1. Y-substituted m-phase HfO₂ (P21/c) with an Y cation fraction of 6.25% and a compensating O-vacancy fraction of 1.56%, Hf₃₀Y₂O₆₃ SQS supercell, one configuration, matched to the polar phase's (001) plane at 0% biaxial strain, own lowest-energy orientation: HSE06 on r2SCAN+rVV10 geometries (remark: not checked against measurements) E_HOMO − E_HOMO(polar Pca2_1 film), anion-aligned -0.07 eV, conduction band minimum relative to that of the polar Pca21 film (aligned at the anions) 0.15 eV
2. bare β-Si3N4(0001), N atom (in C8H19N2Si; bonded to C and Si, and to Si of the surface; N-C 1.53 Å, N-Si 1.84 Å, N-surface Si 1.77 Å) of reacted SiH2(NHtBu)2 (split into C8H19N2Si (on N and Si), H (on Si) and 2 × H (on N)), coverage 0.67 per nm²: PBEsol ΔSCF on r2SCAN+rVV10 geometries (remark: not checked against measurements; the surface is metastable, as it has a lower form; other products may be lower) core-level N 1s binding-energy shift (relative to N bonded to H, C and Si in gaseous SiH2(NHtBu)2) -0.19 eV
3. a Ga dangling bond (backed by three N) near the interface of Si3N4 on the polar faces of Al0.25Ga0.75N, 0.6 Å into the Al0.25Ga0.75N from interface 1, the metal face, (0001), of Al0.25Ga0.75N against Si3N4, total charge 0, reaction: Ga-H → bare Ga + H on a nearby anion: HSE06 hybrid DFT (remark: one path at one site in one model; the products have a lower arrangement; not checked against measurements) energy change of the reaction (products minus reactants) 1.69 eV
4. amorphous InGaZnO_x (In/Ga/Zn molar ratio 1/3/6), O atom (bonded to 2 Ga and 1 Zn; 3.03 Å from the defect) at an O vacancy holding one H (charge +1; as H on metal; the missing O was bonded to 4 Zn; nearest metals Zn at 2.0 Å, Zn at 2.0 Å, Zn at 2.9 Å, Zn at 2.9 Å and Zn at 3.3 Å): r2SCAN meta-GGA (remark: such values missed their lab check; a learned potential made the glass) C_Q (e²qQ/h) of ¹⁷O 5.78 MHz, asymmetry ηQ of the quadrupole coupling tensor 0.25
5. reaction Ru(C2H5)Cp(CO)2* → RuCp(CO)2* + C2H5* on Ru(0001) precovered with 3.1 C2H5 per nm², periodic surface cell of 1.59 square nanometres: harmonic transition-state theory on r2SCAN+rVV10//rev-vdW-DF2 (remark: the same calculation in rev-vdW-DF2 missed its lab check on clean surfaces' barriers; the barrier may be too high, as the path starts above the reactants' lowest state; any barrier to entering the layer is left out; may be too fast, as any rise to the separated fragments isn't counted) log10 of the probability of reaction per impinging gas molecule at 300 °C, provided the layer does not block it 0.0
6. wurtzite AlN (space group P63mc), Li on Al's site next to S on N's site, charge +1, spin 1, about Cs symmetry, nucleus: Al with 4 N at 1.88 to 1.90 Å, 4.62 Å from the atom with the most spin, mean of 2 alike: PBEsol on HSE06 geometries ²⁷Al quadrupolar coupling constant -1.88 MHz, spin density integrated over the atom's Voronoi cell 0.003 electrons
7. TiRu (space group Pm3̄m), brittle cleavage parallel to the (111) crystallographic plane, fracture surfaces ending in Ti and Ru layers respectively, originally 0.89 Å apart: r2SCAN meta-GGA (remark: not checked against measurements; r2SCAN probably overstates the clean faces' magnetism) Griffith work of fracture after relaxation in a 1×1 in-plane cell (both fracture surfaces together) 6.20 J/m^2, ideal work of separation W_sep to create two unrelaxed surfaces 6.65 J/m^2, ideal cleavage strength (rigid separation) 38.6 GPa, displacement jump at peak traction 0.66 Å, rigid separation energy per cut bond 0.56 eV
8. zb-AlN:Ca,Ge with Ca on 25% and Ge on 25% of cation sites, stress-free, Al₂₄Ca₁₂Ge₁₂N₄₈ SQS supercell, one configuration: r2SCAN meta-GGA (remark: not checked against measurements) cell length a 4.602 Å
9. beryllium- and zirconium-codoped wurtzite GaN, with 4.17% and 4.17% of cation sites occupied, respectively, stress-free, Ga₄₄Be₂Zr₂N₄₈ SQS supercell, one configuration: DFT-LDA (remark: not checked against measurements) ε11^S (static, ⊥ c) 10.12, static dielectric constant along c at fixed strain 11.35
10. cubic diamond (C), point defect Cᵢ, charge -2, Cs symmetry, local vibrational mode: the highest of 3 found about its light atoms, mainly a stretch of C-C: HSE06 at r2SCAN's lattice (remark: the structure may be metastable in r2SCAN) harmonic vibrational wavenumber 1901 cm^-1
11. amorphous In-Ga oxide (In:Ga = 3:1), O atom (bonded to 3 In and 1 Ga; 2.63 Å from the defect) at an O vacancy holding one H (charge +1; as H on metal; the missing O was bonded to 3 In and 1 Ga; nearest metals In at 2.1 Å, Ga at 2.2 Å, In at 2.2 Å, In at 2.5 Å and In at 3.4 Å): HSE06 on r2SCAN geometries (remark: such values missed their lab check; a learned potential made the glass) C_Q (e²qQ/h) of ¹⁷O -2.29 MHz
12. (1̄11) facet of monoclinic HfO₂ hydroxylated to 2.3 terminal and 2.3 bridging OH sites per nm², band of the bend of OH bonded to Hf (one mode per cell) at the reacting site before the step O-H* + MoOCl4 → O-MoOCl3* + HCl, slab model with a cell area of 1.3 nm²: DFT (PBEsol) (remark: such values missed their lab check in r2SCAN+rVV10; other bonds also changed, which the equation doesn't show) ω_harm 689 cm^-1
13. HI adsorbed on tetragonal MoSi₂(110) with mixed Mo/Si termination: rev-vdW-DF2 (remark: this method missed its lab check on binding energies) free energy of adsorption with harmonic vibrational contributions at 200 °C and 10 Pa 0.26 eV, free energy of adsorption with harmonic vibrational contributions at 300 °C and 10 Pa 0.48 eV, free energy of adsorption with harmonic vibrational contributions at 400 °C and 10 Pa 0.69 eV
14. Zn_i at the a-SiO₂/a-InGaZnO₄ interface (model no. 2), z = 0.7 Å into a-SiO₂ (z = 0 at interface 1), nearest bonded atoms 4 O at q = +2 and 4 O at q = 0: TASK (remark: one site in one model; includes a wider rearrangement of the stack; not converged with the cell's size; the same calculation in HSE06 missed its lab check) effective correlation energy U (negative for negative-U behavior), charge state +1 -0.19 eV
15. indium zinc oxide (amorphous, 2 In per 1 Zn), Zn atom (bonded to 4 O; to 5 O without the defect; 2.68 Å from the defect) at an O vacancy holding one H (charge +1; as H on metal; the missing O was bonded to 3 In and 1 Zn; nearest metals In at 1.9 Å, In at 2.3 Å, In at 2.3 Å, Zn at 2.7 Å and In at 3.3 Å): HSE06 on r2SCAN geometries (remark: such values missed their lab check; a learned potential made the glass) ⁶⁷Zn quadrupole coupling constant (C_Q) 30.5 MHz
16. Tb-substituted m-phase HfO₂ (P21/c) with a Tb cation fraction of 6.25% and a compensating O-vacancy fraction of 1.56%, stress-free, Hf₃₀Tb₂O₆₃ SQS supercell, one configuration: DFT-LDA (remark: not checked against measurements) energy above the polar orthorhombic phase (Pca2_1) -36.3 meV per formula unit
17. gaseous Cr(CO)5(CNMe)⁺, doublet, cation of: pentacarbonyl(methyl isocyanide)chromium: ωB97X-D3(BJ) ZPE 2.439 eV
18. bare GaAs(110), surface Ga atom (bonded to 3 As, and to O of the adsorbate; 0.3 Å below the adsorbate-free surface's top heavy atom) beside intact adsorbed AlMe2(OiPr), coverage 0.74 per nm²: HSE06 ΔSCF on r2SCAN+rVV10 geometries (remark: its lab check passed, but had no case like this; its calibration, in a metal, may not carry over) binding energy Eb of the gallium 2p3/2 level with respect to the vacuum level of the surface without adsorbates (calibrated to one measured line) 1121.88 eV
19. a-In₂O₃, O atom (bonded to 3 In; 3.30 Å from the defect) at an O vacancy with one H 3.3 Å away (charge -1; as H on metal; the missing O was bonded to 3 In; the metals nearest to the vacant site are In at 1.4 Å, In at 1.9 Å, In at 2.3 Å, In at 3.1 Å and In at 3.8 Å): LAK on r2SCAN geometries (remark: such values missed their lab check; a learned potential made the glass; metals trap two of the electrons, and in HSE06 such forms are almost never as stable as charge +1) C_Q (e²qQ/h) of ¹⁷O 4.49 MHz
20. amorphous InGaZnO_x (In/Ga/Zn molar ratio 2/1/3), In atom (bonded to 6 O; 3.65 Å from the defect) at an O vacancy holding one H (charge +1; as H on metal; the missing O was bonded to 2 In and 1 Ga; nearest metals In at 2.1 Å, In at 2.3 Å, Ga at 2.7 Å, Zn at 3.0 Å and Ga at 3.2 Å): LAK on r2SCAN geometries (remark: such values missed their lab check, which had only other elements; a learned potential made the glass; includes a lasting rearrangement of the glass) ¹¹⁵In nuclear quadrupole coupling constant (C_Q) 148 MHz
21. saddle-point configuration for an inward O hop at the (Si,Ti)-terminated TiSi(210) surface, axes b < c < a, the most weakly bound atom of an adsorbed layer of 10.3 O atoms/nm² (10 per cell), with the others left on the surface, between its most stable site on the surface and that up to 2.15 Å deep: rev-vdW-DF2 maximum host-atom displacement induced by all O atoms in the cell 1.59 Å, substrate deformation energy per supercell caused by all its O atoms 5.80 eV
22. ZnCl₂(s) (space group Pna21), etch reaction ZnCl2(s) + 2 pyridine(g) → ZnCl2(py)2(g) (py = pyridine): r2SCAN+rVV10 overall reaction energy per atom removed -0.58 eV
23. Cu2Al3 (space group P-3m1), free-standing 1 nm thick (0001) film, 10 atomic layers, both faces Al-terminated and cut 0.95 Å above the next Cu layer, 300 K, current along [1-100]: PBEsol on rescaled r2SCAN geometries (remark: not checked against measurements) ballistic conductance per unit width G/W 10.4 G₀/nm, G_ballistic/A 0.811 ×10¹⁵ S/m², ballistic conductance per area normalized to the bulk value 1.37, relative conductivity σ/σ_bulk (constant-τ approximation, same τ for both) 1.18
24. H/Si(001)-(2×1) (fully covered apart from the reacting sites), band of the antisymmetric C-H stretch of CH3 bonded to Si (2 modes per cell) at the reacting site after the step SiH3CH3(g) → SiH3* + CH3* (at the two atoms of one dimer (bare Si and bare Si)), slab model with a cell area of 2.4 nm²: r2SCAN+rVV10 (remark: not checked against measurements; the product may have lower forms) absolute IR intensity A per cell (E-field perpendicular to the surface) 0.2 km/mol
25. uncoated RuAl(110) substrate, ordered monolayer of the phosphonic acid C8H19O3P (R-PO(OH)2 → RPO3H* + ½ H2, R = octyl), surface density 3.19 molecules per nm², 2 in each cell: rev-vdW-DF2 (remark: this kind of calculation missed its lab check; r2SCAN+rVV10's magnetism here may be an artefact; such changes were mostly too negative) work function shift ΔΦ on coating -1.39 eV
26. monoclinic Ga₂O₃, (Li_Ga + Sn_Ga) complex, charge +1, spin 1, on the Ga site with 4 O at a mean 1.84 Å and the Ga site with 6 O at a mean 2.00 Å, about Cs symmetry, nucleus: Ga with 4 O at 1.82 to 1.86 Å, 3.31 Å from the atom with the most spin, mean of 2 alike: DD-PBE0 on HSE06 geometries spin density integrated over the atom's Voronoi cell -0.002 electrons
27. aqueous cleavage of the Si-O bond of Si(C(CH3)3)(OH)2-OSiH3 (a cluster model of a low-k film or a silane's monolayer) by water, associative mechanism, in pure water, 3 extra water molecules treated explicitly: ωB97M-V/C-PCM//B3LYP-D4 (remark: this method missed its lab check; in ωB97M-V/SMD it lies below a neighboring minimum, so is no barrier from that side) relative Gibbs free energy of TS1 (Si-O bond forming and 2 H transfers, 25 °C, separated reactants set to zero) 121.4 kJ/mol, Gibbs free energy of TS2 (Si–O bond cleavage with H transfer) relative to the separated reactants at 25 °C 123.4 kJ/mol
28. wet-etch reaction in which liquid water breaks the Si-Si bond of silicon modeled as a SiH(SiH₃)₂-SiH₃ cluster, without additional explicit water molecules, etchant 1 mol L⁻¹, direct path (no adduct): ωB97M-V/SMD//B3LYP-D4 (remark: this method missed its lab check) Gibbs free energy of the reactant complex relative to the separated reactants at 25 °C 9.1 kJ/mol, Gibbs free energy of the TS relative to separated reactants, Si-O formation with Si-Si cleavage and H transfer, at 25 °C 180.4 kJ/mol, ΔG of the product complex vs. separated reactants (25 °C) -35.0 kJ/mol
29. amorphous HfO2 on amorphous In3GaZn2O8, In atom (bonded to 4 O at 2.06 to 2.35 Å and 1 In at 2.82 Å; 2.0 Å from the defect's centre; 3.8 Å into the amorphous In3GaZn2O8 from the interface) at an O vacancy (charge 0; 4.0 Å into the amorphous In3GaZn2O8 from the interface) in a stack: PBEsol ΔSCF on HSE06 geometries (remark: atoms' shifts narrowly missed their lab check; one small model of the interface; includes a wider rearrangement of the stack; atoms move off their sites; the defect has rebonded away from its first site) defect-induced shift in the In 3d binding energy of the same atom -0.36 eV, In 3d core-level shift in the initial-state approximation, with respect to the same atom in the absence of the defect 0.00 eV, final-state relaxation contribution to the In 3d BE shift vs. the same atom with no defect -0.36 eV
30. single-layer SnTe with the SnS-type structure, at -4% biaxial strain, in a form that is relaxed from a start with the two planes slid opposite ways, and the metals close together between the chalcogens, on the polar form's lattice: DFT (PBEsol) (remark: not checked against measurements; it has no polar well) total energy with respect to the polar structure 115.90 meV per 4-atom cell
31. H_ad–Ru_W complex, free-standing 2H-phase WSe₂ single layer: r2SCAN+rVV10 + SOC (remark: the same atoms are lower as another defect; such values missed their lab check) (+1/0) thermodynamic transition level above the valence band edge 0.37 eV, (+1/0) thermodynamic transition level below the conduction band edge 1.05 eV, defect level ε(+1/0) with respect to the vacuum level -4.72 eV, (0/-1) thermodynamic transition level above the valence band edge 1.15 eV, (0/-1) thermodynamic transition level below the conduction band edge 0.26 eV, defect level ε(0/-1) with respect to the vacuum level -3.94 eV
32. indium zinc oxide (amorphous, 1 In per 5 Zn), Zn atom (with a share of the trapped electrons; neighbours O at 1.98, 2.06 and 2.09 Å; nearest metal Zn at 2.60 Å; 1.67 Å from the defect) at an O vacancy (charge 0; the missing O was bonded to 1 In and 3 Zn; nearest metals Zn at 1.7 Å, Zn at 1.7 Å, Zn at 1.7 Å, In at 2.5 Å and In at 3.4 Å): LAK ΔSCF on r2SCAN geometries (remark: not checked against measurements; a learned potential made the glass) Zn 2p binding energy relative to the average for zinc in the defect-free film 0.05 eV